Simulation summary

Task: estimate the RPBE//rev-vdW-DF2 result for the dissociation of adsorbed SiH2F into adsorbed SiHF and H on Mo(111) (remark: not checked against measurements).
Answer: reaction energy for separately adsorbed reactants and products -0.15 eV

Q: What does rev-vdW-DF2 give for the Ru(PF3)5* fragmentation step giving Ru(PF3)4* + PF3* on an Ru(0001) slab (remark: this method puts whole depositions too far uphill)?
A: The reaction energy for separately adsorbed reactants and products is -2.85 eV.

Q: What does rev-vdW-DF2 give for *CH3C(CH2)CH3 → *CH3C(CH)CH3 + *H on Al3Ti(110) (Al-terminated) (remark: not checked against measurements)?
A: The reaction energy for separately adsorbed reactants and products is 0.13 eV.

Task: estimate the optB88-vdW//rev-vdW-DF2 result for the reaction Co(CH2CHCH2)* + H* → Co* + CH3CHCH2* on Co(0001) (remark: this method puts whole depositions too far uphill).
Answer: reaction energy for separately adsorbed reactants and products 0.09 eV

Task: estimate the HSE06-D3(BJ)//r2SCAN+rVV10 result for the reaction O-[C4H12NSi]* + MoF6 → O-MoF5* + [C4H12NSi]F at a full inhibitor layer of bis(dimethylamino)dimethylsilane (bound by SiMe2(NMe2)2 + H* → SiC4H12N* + C2H7N; 2.1 per nm²), less one molecule per cell, on a-SiO2 (4.1 OH/nm²) (1.45 nm² of surface per supercell) (remark: not checked against measurements; one patch of a glass that a learned potential made; the reference layer relaxed to a lower form; the slab has a lower form).
Answer: adsorbed-product state energy with respect to the isolated reactants 0.12 eV and ΔE, separated reactants → separated products 0.12 eV

Task: estimate the rev-vdW-DF2 result for the reaction C2H6* → 2 CH3* on Rh(211) (remark: not checked against measurements).
Answer: reaction energy for separately adsorbed reactants and products -0.26 eV

Q: What does rev-vdW-DF2//r2SCAN+rVV10 give for the reaction [C4H9S]* + MoO2Cl2 → Cl* + [C4H9S]MoO2Cl at a full inhibitor layer of butanethiol (bound by BuSH → C4H9S* + H*; 5.1 per nm²) on clean (001) surface of C54-TiSi2 (1.57 nm² of surface per supercell) (remark: not checked against measurements; the slab has a lower form)?
A: The ΔE, separated reactants → separated products is 0.26 eV.

Task: estimate the r2SCAN+rVV10 result for the etch step *IrF3 + *F → IrF4(g) (the Ir is an adatom, and takes F from the terrace) on Ir(111) with 1.0 F per nm² on its terrace (1.02 nm² cell) (remark: not checked against measurements).
Answer: reaction energy to the adsorbed products, before desorption 0.53 eV and energy change to the adsorbed product in its lowest-energy binding mode found 0.47 eV